Computed values

With DFT-PBE, we obtain for tetragonal ThAu2Ge2 (space group I4/mmm) a formation energy of -0.45 eV/atom.
With r²SCAN, averaged at 300 K, we obtain for MgGa2Ge2O8 (space group P-3) a mean hole mass of 7.82 mₑ.
With DFT-r2SCAN, we obtain for orthorhombic BaCd5Zn2 (space group Immm) a net magnetic moment of 0.00 μB/atom.
With DFT-r2SCAN, we obtain for rhombohedral Bi6TeO12 (space group R-3) a formation energy of -1.28 eV/atom.
With DFT-r2SCAN, we obtain for cubic Th3AlH (space group Pm-3m) a net magnetic moment of 0.00 μB/atom.
With DFT-r2SCAN, we obtain for ThCo2Ge2 (space group P4/nmm) a largest atomic moment of 1.06 μB, a magnetisation of 0.00 T, a size of the spin polarisation at Fermi level of 0.0 % and a lead of parallel spins over the best other order of -25 meV per magnetic atom.
Calculations on hexagonal AcC6 (space group P6/mmm) with DFT-PBEsol yield a net magnetic moment of 0.00 μB/atom.
With r²SCAN+rVV10, we obtain for orthorhombic Rb2PdAs2 (space group Cmcm) a density of 4.74 g/cm³, an energy above competing phases of -82 meV/atom and a cohesive energy of 3.06 eV/atom.
Calculations on monoclinic CuGe2P3 (space group Cc) with DFT-HSE06 yield a formation energy of -0.14 eV/atom.
With DFT-PBEsol, we obtain for tetragonal Zr2Nb5 (space group I4/mmm) a logarithmic mean energy of the phonons that couple of 11.9 meV, a London penetration depth without defects of 50 nm, a coherence length without defects of 14 nm, a spread of the superconducting gap over the Fermi surface of 21 % and a product of λ and the phonons' mean square energy of 312 meV².
With DFT-HSE06, we obtain for rutile germanium oxide (space group P42/mnm) a net magnetic moment of 0.00 μB/atom.
With r²SCAN+rVV10, we obtain for orthorhombic lithium tetraiodozincate (space group Pmn21) a density of 4.08 g/cm³, an energy above competing phases of 8 meV/atom and a cohesive energy of 2.59 eV/atom.